[SOGGA] trigonal Y-Pd-Tl compound YPdTl (P31m), Au substitutional on Tl (AuTl), sublattice concentration 1/9 (remark: doubtful: it includes the strain energy of another functional's geometry): substitutional energy = -0.21 eV